Computed values

We ran PET-MAD-S 1.6 (machine-learned potential) on PtPb2 (Fm-3m) (on the lattice of PtIn2) and found that its lowest optical-branch frequency at the BZ center (negative for an imaginary mode) is 133.9 cm-1.
We ran MS1 on tetragonal ordered In₀.₅Ga₀.₅S (I4/mcm) and found that its computed bandgap energy is 0.00 eV.
We ran DFT (PBEsol) on Ga3AlSb4 (Pm) and found that its ΔHf is -0.11 eV per atom.
When tetragonal CsNaPdH₂ (cesium sodium palladium hydride) (I4mm) is calculated with r2SCAN meta-GGA (remark: doubtful: two programs disagree under PBEsol), the one-third of the trace of the high-frequency dielectric tensor is 6.508 and the direction-averaged n(0) is 2.551.
We ran r2SCAN meta-GGA on rhombohedral ordered Sn₀.₅Si₀.₅Pb (R3m) and found that its Debye temperature (elastic) is 175.1 K.
When WMoSi2C4 (P3m1) is calculated with PET-OMat-S (machine-learned potential), the V/N is 11.6 Å³ per atom.
We ran HSE06 hybrid DFT on orthorhombic intermetallic VIr (Pmma) (same cell size and shape as CrIr) and found that its near-Fermi-level density of states (DOS, window half-width ≈ 0.2 eV) is 0.845 states/eV per atom and its Fermi velocity averaged over the Fermi surface is 3.979 10⁵ m/s.
We ran r2SCAN meta-GGA on rhombohedral Sn₂Si₇C (R3m) ((0001) in-plane biaxial strain of +1.5%) and found that its unit cell dimension a is 3.924 angstrom, its unit cell dimension c is 47.51 angstrom, its density ρ is 3.507 g/cm3, its mean nearest-neighbour distance is 2.284 angstrom, its shortest Si–neighbor distance in the first coordination shell is 1.899 angstrom and its distance from Si to its farthest first-shell neighbor is 2.620 angstrom.
We ran DFT (PBEsol) on cristobalite-type PNO (I2₁2₁2₁) (ε_[100] = +0.8%, uniaxial) and found that its ΔE vs. the undeformed cell is 0.228 meV/atom and its uniaxial stress σ (positive in tension) is 0.726 GPa.
When trigonal In₃Al₃Sb₂As₄ (P3m1) ((112̄0) in-plane biaxial strain of -3%) is calculated with r2SCAN meta-GGA, the lowest optical-branch frequency at the BZ center (negative for an imaginary mode) is 29.32 cm-1.
When orthorhombic BaAu₂Si (barium gold silicide) (Pmmn) is calculated with SevenNet-l3i5 (machine-learned potential), the lowest optical-branch frequency at the BZ center (negative for an imaginary mode) is 33.94 cm-1.
We ran optB88-vdW on orthorhombic Y₃GaSe₂ (yttrium gallium selenide) (Immm) ((001) in-plane biaxial strain of -2%) and found that its near-Fermi-level density of states (DOS, window half-width ≈ 0.2 eV) is 0.224 states/eV per atom.